Simulation summary

[r2SCAN+rVV10] AgScTi2Te6 (P-31m): density = 6.21 g/cm³, energy above competing phases = 25 meV/atom, cohesive energy = 4.07 eV/atom, states at Fermi level = 0.28 per eV per atom
[r2SCAN] ScPt2In (R-3m): density = 12.86 g/cm³, cohesive energy = 5.41 eV/atom, states at Fermi level = 0.49 per eV per atom
[r2SCAN] double perovskite Sr2CoReO6: density = 7.04 g/cm³, energy above competing phases = -16 meV/atom, cohesive energy = 5.63 eV/atom
[PBE] LaTiO3Se (C2/m): density = 5.01 g/cm³, energy above competing phases = 55 meV/atom, cohesive energy = 6.38 eV/atom
[r2SCAN+rVV10] Sr2NbMoO6 (P21/c): density = 5.94 g/cm³, cohesive energy = 6.35 eV/atom
[r2SCAN+rVV10] CsGeF3 (R3m): density = 4.29 g/cm³, energy above competing phases = 103 meV/atom, cohesive energy = 4.15 eV/atom
[r2SCAN+D4] Ag2HgS2 (Pnnm): density = 7.00 g/cm³, energy above competing phases = 46 meV/atom [experiment: Ag2HgS2 (imiterite, P21/c): density 7.846 g/cm³ (calculated from cell, X-ray)]
[r2SCAN+D4] Ag4SO4 (F-43m): density = 5.54 g/cm³
[r2SCAN+U] KCo2O4 (I-4): density = 3.08 g/cm³
[r2SCAN] Y2Hg (Pnma): density = 7.57 g/cm³, energy above competing phases = -56 meV/atom, cohesive energy = 3.37 eV/atom, states at Fermi level = 0.25 per eV per atom
[r2SCAN] Ag2Cu2O3 (I4_1/amd): density = 7.03 g/cm³, energy above competing phases = 4 meV/atom, cohesive energy = 3.66 eV/atom
[PBEsol] TlGaF4 (P4/mbm): density = 6.58 g/cm³